LAK on r2SCAN geometries predicts that an In atom (with a share of the trapped electrons; neighbours O at 2.16, 2.17 and 2.20 Å; nearest metal In at 3.33 Å; 1.71 Å from the defect) at an O vacancy (charge 0; the missing O was bonded to 3 In; nearest metals In at 1.7 Å, In at 1.8 Å, In at 2.8 Å, In at 3.3 Å and In at 3.7 Å) in amorphous In-Zn oxide (In:Zn = 2:1) (remark: such values missed their lab check, which had only other elements; a learned potential made the glass) has a QCC C_Q for In-115 of -168 MHz and an electric-field-gradient (EFG) asymmetry η of 0.54.
harmonic transition-state theory on r2SCAN+rVV10//rev-vdW-DF2 predicts that CH3CH2CH* → CH3CH2C* + H* on Mo(321) (remark: the same calculation in rev-vdW-DF2 missed its lab check on barriers) has a log₁₀ of the forward rate constant k_f (s⁻¹) at 200 °C of 10.5, a log₁₀ of the forward rate constant k_f (s⁻¹) at 300 °C of 10.9, a log₁₀ of the forward rate constant k_f (s⁻¹) at 400 °C of 11.2 and a log10 of the reverse reaction rate per site in s⁻¹ at unit coverages and 300 °C of 2.9.
B2GP-PLYP-D3(BJ)//ωB97X-D3(BJ) predicts that dissociative electron ionisation of isolated P(SH)2 (products: P(SH), SH⁺, 2 e⁻) (remark: not checked against measurements; a ground state's spin is unsure) has an E_th (thermochemical, 0 K) of 12.99 eV.
PBEsol predicts that a Cr_Ni center in AlNi (Pm-3m, #221) has a local magnetic moment of the Cr defect atom, positive when parallel to the cell's total moment of 2.10 μB.
optB86b-vdW gives the AbC/AcB structure of antiparallel (AP) bilayer PtS2 (biaxially strained by +4%, stacking written from the bottom layer up, anion sites capitalized) (remark: not checked against measurements) a valence band maximum with respect to the top-surface vacuum level of -5.934 eV and a conduction band minimum relative to the top vacuum level of -5.066 eV.
transition-state theory on optB88-vdW//r2SCAN+rVV10 predicts that the reaction Si-H* + SiH3Cl → Si-SiH2Cl* + H2 on Si(110), with one H on each top Si atom (1.25 nm² cell, gas at 10 Pa) (remark: r2SCAN+rVV10 missed its lab check on sticking probabilities; with estimated vibrations) has a log10 of the surface reaction rate constant relative to the adsorbed state, k in s⁻¹, T = 250 °C of -9.4.
RPA@PBEsol//r2SCAN+rVV10 gives HCl adsorbed on fluorinated rutile SnO2(110) with 4.7 terminal and 4.7 bridging F per nm² (undissociated, 0.78 molecules/nm²) (remark: not checked against measurements; depends on the slab's thickness) a ΔE_ads (negative means binding) of -0.15 eV.
transition-state theory on r2SCAN+rVV10 with PBEsol's prefactor gives a lone Ru adatom at a step of Rh(100) whose edge runs along a close-packed row (remark: this method missed its lab check on barriers; the program warned about an electronic state; functionals disagree on its spin; the slab's magnetism may be an artefact; the prefactor is assumed, and may be tenfold off) a k_ex,down per path (T = 25 °C) of 0.00057 s⁻¹, a k_ex,down per path (T = 100 °C) of 0.82 s⁻¹, a k_ex,down per path (T = 250 °C) of 3200 s⁻¹ and a k_ex,down per path (T = 400 °C) of 320000 s⁻¹.
r²SCAN predicts that the V_Al–Ge_Al pair in wurtzite AlN (charge-state-specific ground-state geometry) (remark: not checked against measurements) has a relaxation volume at charge -1, Fermi level at the top of the valence band of 3.8 Å3, a relaxation volume (charge state -1, electron reservoir at the CBM) of -3.0 Å3, a biaxial strain coefficient of the formation energy ((001) plane, tensile strain positive) in charge state -1, Fermi energy at the valence-band maximum of -240 meV/%, a rate of change of the formation energy with uniaxial-stress tensile strain along [100], q = -1, Fermi energy at the valence band edge, lowest value over orientations of -89 meV/% and a max. dE_f/dε over orientations (uniaxial stress ∥ [100], tensile ε > 0, q = -1, E_F = E_VBM) of -84 meV/%.
harmonic transition-state theory on RPBE//rev-vdW-DF2 gives bond cleavage in Al(CH3)3* yielding Al(CH3)2* and CH3* on the Al-terminated θ-CuAl2(001) facet with a pre-existing Cu adlayer of 21.9 atoms per nm² (slab cell with a surface area of 1.46 nm²) (remark: the layer has a lower arrangement that the search missed; the barrier may be too high, as the path starts above the reactants' lowest state; the surface itself rearranges; counts from the reactant's rearranged layer; the top may be too high, as its layer is in a higher form than the reactant's; the layer is metastable) a log10 of the reactive sticking coefficient at 300 °C of -9.3.
HSE06 predicts that the fluorine-on-oxygen substitutional defect in amorphous indium-gallium-zinc oxide (In:Ga:Zn molar ratio of 3:1:1) (site: O, original coordination: 4 In (2.10, 2.18, 2.23, 2.40 Å)) (remark: a learned potential made the glass; not checked against measurements; one site in one model) has a transition level (+/-) below E_c of -1.25 eV.
rev-vdW-DF2 gives SiHN(CH3)2 on W(110) a q_Bader(ads) of -0.44 e, a ΔΦ upon adsorption (1 adsorbate per 1.14 nm²) of -0.77 eV and a maximum harmonic vibrational wavenumber of the adsorbate of 2980 cm⁻¹.